Simulation summary

1. SrMg2Rh (Cmcm), (001) surface, 12.0 Å film: r²SCAN avg. NN distance r_NN 2.794 Å, vertical distance between the film's topmost and bottommost nuclei 10.88 Å, minimum interatomic distance 2.662 Å
2. intermetallic CaPtPdIn (F-43m, #216), (110) surface plane, 9.4 Å film: r²SCAN avg. NN distance r_NN 2.772 Å, vertical distance between the film's topmost and bottommost nuclei 8.565 Å, minimum interatomic distance 2.705 Å
3. RuFeIr3, (001) film, about 10 Å thick (on the ordered crystal's own axes), with Pt for the outermost Ir: GGA-PBEsol avg. NN distance r_NN 2.573 Å, thickness between the outermost atoms 8.193 Å, nearest-neighbor distance between a substituted site and the rest of the film 2.617 Å
4. titanium tin sulfide (TiSnS4) (Imma, #74), (110) surface plane, 7.5 Å film: r²SCAN avg. NN distance r_NN 2.389 Å, vertical distance between the film's topmost and bottommost nuclei 5.694 Å, minimum interatomic distance 2.317 Å
5. neptunium copper germanide (NpCu2Ge2) (I4/mmm, #139), (100) surface plane, 4.0 Å film: GGA-PBEsol avg. NN distance r_NN 2.514 Å, vertical distance between the film's topmost and bottommost nuclei 2.494 Å, minimum interatomic distance 2.396 Å
6. intermetallic V4WRu (Cmmm, #65), (100) surface plane, 10.5 Å film: r²SCAN avg. NN distance r_NN 2.548 Å, vertical distance between the film's topmost and bottommost nuclei 8.507 Å, minimum interatomic distance 2.512 Å
7. zinc hafnium oxide (Zn2HfO4) (Pbam, #55), (010) surface plane, 4.8 Å film: r²SCAN avg. NN distance r_NN 1.919 Å, vertical distance between the film's topmost and bottommost nuclei 2.998 Å, minimum interatomic distance 1.881 Å
8. iron nitride (Fe3N2) (Pnma, #62), (001) surface plane, 16.5 Å film: r²SCAN avg. NN distance r_NN 1.993 Å, vertical distance between the film's topmost and bottommost nuclei 15.42 Å, minimum interatomic distance 1.864 Å
9. La3NOS2 (C2/m, #12), (100) surface plane, 7.8 Å film: HSE avg. NN distance r_NN 2.396 Å, vertical distance between the film's topmost and bottommost nuclei 6.158 Å, minimum interatomic distance 2.038 Å
10. sodium mercury selenide (NaHgSe) (C2/m, #12), (010) surface plane, 13.4 Å film: HSE avg. NN distance r_NN 2.610 Å, vertical distance between the film's topmost and bottommost nuclei 10.76 Å, minimum interatomic distance 2.466 Å
11. Fe3Ge (Pm-3m), (111) surface, 4.2 Å film: GGA-PBEsol avg. NN distance r_NN 2.449 Å, vertical distance between the film's topmost and bottommost nuclei 2.531 Å, minimum interatomic distance 2.411 Å
12. YScZnIn (F-43m), (110) surface, 5.0 Å film: r²SCAN avg. NN distance r_NN 2.913 Å, vertical distance between the film's topmost and bottommost nuclei 3.251 Å, minimum interatomic distance 2.819 Å
13. intermetallic Ba3Sr (C2/m, #12), (100) surface plane, 9.2 Å film: r²SCAN avg. NN distance r_NN 4.439 Å, vertical distance between the film's topmost and bottommost nuclei 6.667 Å, minimum interatomic distance 4.372 Å
14. intermetallic V2In (I4/mmm, #139), (100) surface plane, 6.3 Å film: r²SCAN avg. NN distance r_NN 2.502 Å, vertical distance between the film's topmost and bottommost nuclei 4.874 Å, minimum interatomic distance 2.354 Å
15. Cl2FRb (Cm, #8), (010) surface plane, 9.2 Å film: r²SCAN avg. NN distance r_NN 2.224 Å, vertical distance between the film's topmost and bottommost nuclei 7.701 Å, minimum interatomic distance 2.007 Å
16. S3TeW2 (P2/m, #10), nanosheet, 1 layer: HSE06+D3 avg. NN distance r_NN 2.441 Å, thickness between the outermost atoms 3.485 Å, lattice constant a 3.233 Å, lattice parameter b 5.559 Å